First-principles data

Y4B (P21/m)
functional: r²SCAN
enthalpy of formation: -0.2 eV per atom

InGa3S6 (Pnma)
functional: r2SCAN+rVV10
enthalpy of formation: -0.8 eV per atom

In3AlBi4 (I-42m)
functional: r2SCAN+rVV10
computed E_gap: 0.0 eV

YMnAsTe (Pmmn)
functional: r2SCAN+rVV10
ρ_calc: 5.77 g/cc
signed distance to the hull of all other phases (positive above): 43 meV per atom
cohesive energy per atom: 4.50 eV per atom